First-principles data

tetragonal ZnK₂MgH₅F in I4mm, #107 by r²SCAN -> hole mass (harmonic mean over directions) 0.536 m_e, highest zone-centre vibration of the computed cell 1413 cm⁻¹
InGaAl2N4 in P-42m by r²SCAN -> hole mass (harmonic mean over directions) 0.515 m_e
Sr2ZnO2I2 in C2/m by GGA-PBEsol (remark: doubtful) -> hole mass (harmonic mean over directions) 0.765 m_e
NaPSe3 in C2/m by r²SCAN (remark: doubtful) -> hole mass (harmonic mean over directions) 0.709 m_e
rhombohedral Cu₃Cs₃As₂ in R3̄m, #166 by r²SCAN -> hole mass (harmonic mean over directions) 0.997 m_e, highest zone-centre vibration of the computed cell 280.7 cm⁻¹
cubic IrZrLiSi in F4̄3m, #216 by DFT-LDA -> hole mass (harmonic mean over directions) 0.660 m_e
triclinic Sc₂AsPSe₈ in P1, #1 by MVS (remark: doubtful) -> hole mass (harmonic mean over directions) 0.609 m_e
tetragonal Ag₂KPTe₄ in I4̄2m, #121 by r²SCAN (remark: doubtful: the gap is so narrow that the bands may be inverted) -> hole mass (harmonic mean over directions) 0.476 m_e
monoclinic Sr₂CN₂BrI in Cm, #8 by optB86b-vdW -> hole mass (harmonic mean over directions) 1.137 m_e
Cu2GaAlTe4 in I-4 by PBEsol+U -> hole mass (harmonic mean over directions) 0.206 m_e
trigonal MgKPCl₆ in P312, #149 by PBEsol+D3 (remark: doubtful) -> hole mass (harmonic mean over directions) 5.869 m_e
CaCoS2O8 in C2/m by r2SCAN+rVV10 (remark: doubtful) -> hole mass (harmonic mean over directions) 8.904 m_e
rhombohedral KHCl₂ in R3̄m, #166 by mBJ -> hole mass (harmonic mean over directions) 3.175 m_e
orthorhombic ordered ZnS₀.₂₅Se₀.₂₅Te₀.₅ in Amm2, #38 by GGA-PBEsol -> hole mass (harmonic mean over directions) 0.207 m_e, shear modulus (Hill average) 26.89 GPa, Young's modulus (Hill average) 70.02 GPa, Poisson's ratio (Hill average) 0.302, longitudinal speed of sound in a polycrystal 4.194 km/s
cubic Na₂CsAs in Fm3̄m, #225 by SCAN -> hole mass (harmonic mean over directions) 0.296 m_e
trigonal HfLiNaF₆ in P312, #149 by mTASK (remark: doubtful) -> hole mass (harmonic mean over directions) 2.990 m_e